When ZnTl3AsSe4 (space group P1) (-1% biaxial strain in the (001) plane) is calculated with HSE06, the theoretical band gap E_g is 0.74 eV.

When monoclinic ordered MnClBr₀.₅I₀.₅ (space group Cm) (magnetic configuration: parallel) is calculated with optB86b-vdW+U, the theoretical band gap E_g is 2.04 eV.